Computed values

AlMe2Cl adsorbed on TiN(111), with a full layer of NH in the places of the next N, coverage 1.08 per nm², intact
functional: vdW-DF2
remark: not checked against measurements; an idealized termination; a bond of the surface opens
energy of adsorption from one-half of an isolated [(CH3)2AlCl]2 molecule: -0.41 eV

gas-phase reaction SbF3 + H2O → SbF2(OH) + HF
functional: ωB97M-V//PBE0-D3(BJ)
remark: not checked against measurements; the saddle lies below the separated products; the barrier from the reactants' complex may be much higher
single-step enthalpy of the transition state relative to separated reactants at 298 K: 26.4 kJ/mol
apparent Gibbs free energy barrier of the single step at 298 K and 1 bar, relative to infinitely separated reactants: 69 kJ/mol
apparent Gibbs free energy barrier of the single step at 500 K and 1 bar, relative to infinitely separated reactants: 99 kJ/mol
apparent Gibbs free energy barrier of the single step at 700 K and 1 bar, relative to infinitely separated reactants: 129 kJ/mol

loss of F from Al(CH3CH(CH2)CH3)F* forming Al(CH3CH(CH2)CH3)* and F* over Al3Ta(110) (Al-terminated)
functional: harmonic transition-state theory on r2SCAN+rVV10//rev-vdW-DF2
remark: the same calculation in rev-vdW-DF2 missed its lab check on barriers
log10 k_fwd (s⁻¹) at 200 °C: 5.4
log10 k_fwd (s⁻¹) at 300 °C: 6.9
log10 k_fwd (s⁻¹) at 400 °C: 7.9

gas-phase dissociative electron attachment e⁻ + ZnEtBr → ZnEt + Br⁻
functional: r2SCAN-D4//ωB97X-D3(BJ)
remark: not checked against measurements
0 K thermochemical limit for the reaction: 0.75 eV

gas-phase reaction SiH3OCH(CH2N(CH3)2)(CH3) → SiHOCH(CH2N(CH3)2)(CH3) + H2
functional: ωB97M-V//PBE0-D3(BJ) in PySCF
remark: not checked against measurements
heat of reaction, ΔH, at 298 K: 115.9 kJ/mol

Ag on Sn's site in free-standing monolayer SnO
functional: rev-vdW-DF2
remark: not checked against measurements
formation energy when neutral (from fcc Ag and α-Sn): 3.16 eV

gaseous HfBr(NMe2), name: bromo(dimethylamido)hafnium
functional: CCSD(T)//ωB97X-D3(BJ)
remark: not checked against measurements; spin-contaminated
negative-ion vertical detachment energy: 0.89 eV

triclinic ordered Hf0.5Zr0.5O2 (P-1, triclinic), Ti substituting for Zr, an ordered alloy
functional: r2SCAN with HSE06 band edges
remark: such peaks were too low in GaN; this method missed its lab check on levels
peak emission energy Eem for hole capture at charge -1 (if radiative): 3.10 eV